Computed values

Within ωB97M-V/SMD//B3LYP-D4, the Si–N bond-breaking reaction between OH⁻ and a cluster mimicking silicon nitride (SiF3-N(SiH3)2) under aqueous conditions (4 further explicit waters, etchant at 1 mol/L, associative path) (remark: this method missed its lab check) is found to have a relative electronic energy of the pre-reactive complex (separated reactants set to zero) of -27.3 kJ mol⁻¹, an electronic energy of the transition state involving 2 hydrogen transfers (TS2) referenced to the infinitely separated reactants of -61.1 kJ mol⁻¹, an INT2 (adduct) electronic energy relative to infinitely separated reactants of -160.2 kJ mol⁻¹, a relative electronic energy of TS3 (Si-N bond breaking with 2 H transfers) vs. separated reactants of -64.9 kJ mol⁻¹ and a ΔE_el(separated reactants → product complex) of -176.0 kJ mol⁻¹. copper substituting for indium near the interface of amorphous HfO2 on amorphous In3GaZn2O8 (0.6 Å into the amorphous In3GaZn2O8 from interface 2, at a site bonded to 6 O) was studied in HSE06 (remark: one site in one model; includes a wider rearrangement of the stack; involves a charge at which the stack's own anions bond to each other; a broken-symmetry spin state; includes rebonding), where its vertical trap level E_T − E_V(a-In3GaZn2O8) for charge +2 → +1 equals 2.46 eV, its E_relax after vertical transition (+2 → +1) equals 1.41 eV, its vertical trap level E_T − E_V(a-In3GaZn2O8) for charge +1 → +2 equals 0.20 eV, its E_relax after vertical transition (+1 → +2) equals 0.84 eV and its mass-weighted atomic displacement on charge capture or emission, ΔQ (+2/+1) equals 5.9 amu^½ Å. An ordered monolayer of the thiol C4H10S (R-SH → RS* + ½ H2, R = butyl) on uncoated RuAl(110) substrate (3.19 molecules per nm², 2 per cell) was studied in BEEF-vdW on rev-vdW-DF2 geometries (remark: not checked against measurements; r2SCAN+rVV10's magnetism here may be an artefact), where its SAM formation energy per molecule vs the unfunctionalized surface and gas-phase precursor (negative if exothermic) equals -1.93 eV and its work function of the surface without the monolayer equals 4.91 eV. Within RPBE//rev-vdW-DF2, MoCl* → Mo* + Cl* on Si-terminated Mo3Si(110) with 5.9 O/nm² precoverage (1.35 nm² cell) (remark: the barrier may be too high, as the path starts above the reactants' lowest state; the layer rearranges into a higher form than its reference, and a lower one may exist) is found to have a reaction barrier measured from the adsorbed reactant of 1.09 eV and a change in transition-state energy from the clean surface, with both energies relative to the gas of -0.18 eV. A Si dangling bond (backed by three Si, a centre of the Pb family) near the interface of SiO2/Si(110) (0.9 Å into the Si from interface 1, total charge 0, reaction: Si• + HCl → Si-Cl + H) was studied in RPBE (remark: one path at one site in one model; not checked against measurements), where its total-energy change from separated reactants to separated products equals 1.32 eV. Within r2SCAN+rVV10, the band of the symmetric Mo-Cl stretch of Cl bonded to three Mo (mixed with the symmetric W-Cl stretch of Cl bonded to Mo and W; one mode per cell) at the reacting site after the step WCl5 → WCl4* + Cl* on clean (110) surface of molybdenum (1.1 nm² cell) (remark: the product may have lower forms) is found to have an average interatomic distance in the bonds that stretch of 2.493 Å, an interatomic force constant along the bond axis, from the Cartesian Hessian of 5.4 eV/Å² and a relative contribution of the named vibration to the band of 69 %. an adlayer of cod on Al/Cu-terminated θ-CuAl2(101) (1.88 nm² cell, cod: 1,5-cyclooctadiene) was studied in rev-vdW-DF2 (remark: not checked against measurements; a forced packing, past saturation), where its average E_ads at 4.3 adsorbates/nm², negative for exothermic adsorption equals 0.11 eV. Within r2SCAN, the Rh_Cu-H_i pair in Cu [Fm-3m] (108-site supercell, 1.67 Å apart, sharing 3 host neighbours, H beside 3 Cu) is found to have a change in relaxation volume upon pair formation of 1.5 Å³, a max. displacement of a matrix atom of 0.13 Å, a partial charge on rhodium from Bader analysis of -0.34 e, a minimum Rh-Cu distance of 2.54 Å, a distance of the rhodium atom from its nominal lattice position of 0.06 Å and a partial charge on hydrogen from Bader analysis of -0.23 e. One impact of a neutral 15 eV Ar atom on uncovered amorphous Al2O3 surface (incident along the normal, aimed at a point 0.1 Å from the highest atom, which is O, on a line that passes 0.10 Å from O at the top and 1.49 Å from Al 0.5 Å below the top, slab at 0 K, depths below the host's highest atom, negative above it) was studied in r2SCAN molecular dynamics (remark: one trajectory, not a mean; a learned potential made the glass), where its projectile depth after 1.3 fs equals -3.34 Å, its projectile depth after 8.9 fs equals -2.69 Å, its projectile depth after 16.7 fs equals -2.04 Å, its projectile depth after 23.8 fs equals -1.54 Å, its projectile depth after 27.8 fs equals -1.33 Å and its projectile depth after 56.1 fs equals -0.69 Å. one Cs atom on free-standing monolayer 1H-MoS2 with Re in place of one Mo (where it lands) was studied in r2SCAN+rVV10, where its atoms-in-molecules (AIM) charge on Cs equals 0.91 e and its minimum Cs–S distance equals 3.43 Å. Within r2SCAN on HSE06 geometries, Mg on Zn's site next to W on In's site in InGaZnO4 [P2/m] (Ga and Zn ordered in rows, charge +1, spin 1, on the In site with 6 O at a mean 2.19 Å, about C1 symmetry) (remark: sensitive to the k-mesh) is found to have a combined contribution of all gallium atoms to the net spin magnetisation of 0.01 electrons, a combined contribution of all indium atoms to the net spin magnetisation of 0.09 electrons, a combined contribution of all magnesium atoms to the net spin magnetisation of 0.00 electrons, a combined contribution of all oxygen atoms to the net spin magnetisation of 0.41 electrons, a combined contribution of all tungsten atoms to the net spin magnetisation of 1.49 electrons and a combined contribution of all zinc atoms to the net spin magnetisation of 0.01 electrons. The Sb_S defect in ordered ZnSe0.25S0.75 [P-43m] (an ordered alloy) was studied in HSE06 (remark: the host's gap may be too narrow; not checked against measurements), where its trap level E_t − E_v (0/+1) equals 0.80 eV, its donor ionization energy (0/+1) equals 2.23 eV, its acceptor ionization energy (-1/0) equals 1.42 eV and its trap depth E_c − E_t (-1/0) equals 1.62 eV. N on O's site next to N on O's site in HfO2 [Pca21] (charge +1, spin 1/2, on the O site with 3 Hf at a mean 2.10 Å and the O site with 3 Hf at a mean 2.10 Å, about C1 symmetry, nucleus: N with 1 N at 1.37 Å and 4 Hf at 2.17 to 2.90 Å, part of the defect, 1.37 Å from the atom with the most spin) was studied in HSE06 (remark: the electron may be partly the host's own), where its isotropic ¹⁴N hfcc equals 4.68 MHz, its dipolar hyperfine coupling T of ¹⁴N (A∥ = A_iso + 2T) equals 14.4 MHz, its Voronoi atomic spin population ρ equals 0.281 electrons, its local s-channel spin population (PAW-sphere projection) equals 0.005 electrons and its integrated p spin density inside the atomic PAW sphere equals 0.174 electrons. Ni(CH3N(CH3)CH2C(CH3)O)(dmap) adsorbed on Al-terminated Ni2Al3(10-11) (dmap: 1-dimethylamino-2-propoxide) was studied in rev-vdW-DF2 (remark: a bond is so stretched that an adsorbate may be little more than its pieces), where its d_min(Ni–Al), adsorbate Ni to surface Al equals 2.33 Å, its d_min(O–Al), adsorbate O to surface Al equals 1.83 Å, its d_min(N–Al), adsorbate N to surface Al equals 2.27 Å, its d_min(C–Al), adsorbate C to surface Al equals 2.09 Å, its d_max(C-C) within the adsorbate equals 1.55 Å and its length of the longest C-O bond within the adsorbed species equals 1.49 Å. Within PW6B95-D3(BJ)//ωB97X-D3(BJ), the gas-phase reaction SiH3N(CH3)2 + PH3 → PH2SiH3 + HN(CH3)2 is found to have a molar reaction enthalpy Δ_rH at T = 298 K of 28.5 kJ mol⁻¹. The band of the C-H stretch of CH2 bonded to C and N (the 2nd highest in wavenumber of 3 such; one mode per cell) at the reacting site after the step O-H* + SiMe3(NC4H8) → O-SiMe2(NC4H8)* + CH4 on (101) surface of α-cristobalite SiO2 with 4.9 Q³ silanols/nm² (1.6 nm² cell) was studied in r2SCAN+rVV10 (remark: not checked against measurements; the product may have lower forms), where its IR intensity per cell with the field normal to the surface equals 0.2 km/mol. Within collision-limit rate theory on ωB97M-V//ωB97X-D3(BJ), the gas-phase ligand exchange Al(C2H5)Cl2 + Zn(C2H5)2 → Al(C2H5)2Cl + Zn(C2H5)Cl (remark: not checked against measurements; no saddle was found, and the real rate may be far lower) is found to have an upper limit to log10 of the reaction efficiency k/k_coll at 100 °C (high-pressure limit) of -0.2, an upper limit to log10 of the reaction efficiency k/k_coll at 200 °C (high-pressure limit) of -0.3, an upper limit to log10 of the reaction efficiency k/k_coll at 300 °C (high-pressure limit) of -0.3 and an upper limit to log10 of the reaction efficiency k/k_coll at 400 °C (high-pressure limit) of -0.4. the reaction HCOOH* → HCOO* + H* on Ru(0001) precovered with 1.3 dmbd per nm² (1.59 nm² cell, dmbd: 2,3-dimethylbutadiene) was studied in r2SCAN+rVV10//rev-vdW-DF2 (remark: the same calculation in rev-vdW-DF2 missed its lab check on clean surfaces' barriers; the clean surface's cell may differ in width), where its change in transition-state energy from the clean surface, with both energies relative to the gas equals -0.06 eV. SeZn [F-43m] (in tension along [110], other stresses relaxed) was studied in r2SCAN, where its frequency of the softest non-translational phonon mode in a small supercell under 22.5% tensile strain (negative values denote imaginary modes) equals 0.30 THz. Within ωB97X-D3(BJ), the first-order saddle point on the gas-phase ligand-exchange pathway from ZrCl4 + SiF4 to ZrCl3F + SiClF3 (singlet path) is found to have an interatomic distance R(Zr-Cl) of the cleaving bond of 2.51 Å, a Mayer bond order of the scissile zirconium–chlorine bond of 0.62, an interatomic distance R(Si-F) of the cleaving bond of 1.75 Å, a Mayer bond order of the scissile silicon–fluorine bond of 0.71, a distance between the Zr and F atoms of the bond being made of 2.18 Å and a Mayer bond order of the developing zirconium–fluorine bond of 0.32. Within HSE06 on r2SCAN geometries, a-SiOₓ with x = 1.75 and one extra In atom (charge +3, Fermi level at mid-gap, mean over cells' lowest sites) (remark: not checked against measurements; the glass is a bond-switching model) is found to have a solution energy relative to a free In atom of 3.35 eV. Br + Ga(C2H5)3 → HBr + Ga(C2H4)(C2H5)2 (abstraction, gas phase) was studied in r2SCAN-D4//ωB97X-D3(BJ), where its molar reaction enthalpy Δ_rH at T = 298 K equals -11.0 kJ mol⁻¹. In on Ga's site in zinc-blende GaP [F-43m] (charge 0, atom: P with 3 Ga at 2.35 Å and 1 In at 2.50 Å, 2.5 Å from the defect) was studied in HSE06 ΔSCF on r2SCAN geometries (remark: such values missed their lab check, which had only other elements; one k-point can split like atoms by about 0.3 eV), where its P 2p XPS chemical shift relative to the defect-free host equals -0.11 eV. Within ωB97M-V/SMD//B3LYP-D4, the second transition state in the aqueous cleavage of the Si-H bond of Si-H at a corner of a ten-atom cage cut from silicon and capped with H, as on a (111) face (a cluster model of silicon) by OH⁻ with N(CH3)4⁺ (3 further explicit waters, etchant at 1 mol/L, its parts already together, associative path; at this point: Si-H breaks) is found to have a bond order (Wiberg) of the Si–H linkage to the departing fragment of 0.18, an IAO atomic charge at the Si centre of 0.53 e and an IAO charge on the leaving H of -0.44 e. the gas-phase Cl/N(CH3)2 exchange between ZrCl4 and Al(N(CH3)2)3 yielding Zr(N(CH3)2)Cl3 and Al(N(CH3)2)2Cl was studied in r2SCAN-D4//ωB97X-D3(BJ) (remark: not checked against measurements), where its molar reaction enthalpy Δ_rH at T = 298 K equals -22.8 kJ mol⁻¹. the aqueous cleavage of the Si-O bond of Si(OH)3-OAl(OH)3⁻ (a cluster model of a silicate of Al) by HF with H3O⁺ (3 further explicit waters, etchant at 1 mol/L, its parts already together, associative path) was studied in ωB97M-V/SMD//B3LYP-D4 (remark: this method missed its lab check; includes the metal's uptake of water; the metal may hold too few waters; forms with a further bridge, which can be much lower, were left out), where its free energy ΔG of the fourth reaction intermediate referenced to infinitely separated reactants (adduct, 25 °C) equals -26.9 kJ mol⁻¹ and its product-complex free energy at 25 °C, referenced to the free reactants equals -36.7 kJ mol⁻¹. Within LAK on r2SCAN geometries, an In atom (neighbours O at 2.15, 2.15, 2.18, 2.25 and 2.39 Å; H at 1.84 Å; nearest metal Zn at 3.22 Å; 1.84 Å from the defect) at interstitial H (charge -1; as H on metal; nearest metals In at 1.8 Å, Ga at 1.9 Å, Ga at 2.7 Å, Ga at 3.2 Å and In at 3.2 Å) in amorphous indium gallium zinc oxide with an atomic ratio of In:Ga:Zn = 2:1:1 (remark: such values missed their lab check, which had only other elements; a learned potential made the glass; the structure isn't a minimum in HSE06; usually not the lowest form at this charge; includes a lasting rearrangement of the glass) is found to have an indium-115 quadrupolar coupling C_Q of -124 MHz and an electric field gradient asymmetry parameter of 0.49. The ligand transfer F* + BCl3 → Cl* + BFCl2, which hands Cl to a top Al atom (originally bonded to 3 N and 3 F) on AlN(0001), with three F for every four top Al atoms (1.33 nm² cell) was studied in r2SCAN+rVV10 (remark: this method missed its lab check on barriers; a higher saddle may lie on the way; the polar slab has an unscreened field), where its intrinsic activation energy (relative to the adsorbed reactant) equals 0.51 eV, its transition-state energy vs. reactants at infinite separation equals -1.71 eV and its reverse reaction barrier with the products still adsorbed equals 0.69 eV. The P_Ge–V_Ge pair in Ge (net spin 1 μB at charge 0 and 0 μB at charge -1) was studied in HSE06 (remark: the spin is unsure; depends on the cell's size; such values missed their lab check), where its PL band width W(0 K) for electron capture by the 0 state equals 0.09 eV and its luminescence band width at 0 K for capture of a hole by the defect with charge -1 equals 0.05 eV. Cl on O's site in amorphous In-Ga-Zn oxide (In:Ga:Zn = 3:2:1) (at an O site originally bonded to Ga at 1.97 Å, In at 2.12 Å, In at 2.19 Å, In at 2.22 Å) was studied in HSE06 (relaxed in HSE06) (remark: a learned potential made the glass; not checked against measurements; one site in one model), where its Fermi level, counted upwards from the conduction band minimum, at which the ion takes two electrons and parts into a neutral O vacancy and a distant ion (charge +1) equals 0.19 eV. Within r2SCAN, Fe substituting for Hf at the cation-centred (111) coherent twin boundary in HfN [Fm-3m] (remark: not checked against measurements; the reference site may not be converged) is found to have an E_seg at the site nearest the fault plane, negative for binding of 0.696 eV, a minimum segregation energy among sites near the fault, negative if attractive of 0.110 eV and a change in fault energy per 1% of sites, estimated for a dilute random solid solution of 14.6 mJ/m². BF3 on the unpassivated (10-10) face of wurtzite ZnO (coverage 0.75 per nm², intact) was studied in ωB97M-V//r2SCAN+rVV10 (remark: not checked against measurements), where its energy of adsorption, negative when adsorption is favorable equals -1.96 eV.